Calculated properties

Q: What does r²SCAN give for Au2GaSb (R3m)?
A: The bulk modulus is 89 GPa.